DFT results

compound, theory, remark, harmonic free energy of adsorption at 10 Pa (200 °C) [eV], harmonic free energy of adsorption at 10 Pa (300 °C) [eV], harmonic free energy of adsorption at 10 Pa (400 °C) [eV]
MoO2 on Mo(110), r2SCAN+rVV10//rev-vdW-DF2, "the same calculation in rev-vdW-DF2 missed its lab check on binding energies; some starts fell apart, so it may be short-lived", -5.18, -4.89, -4.60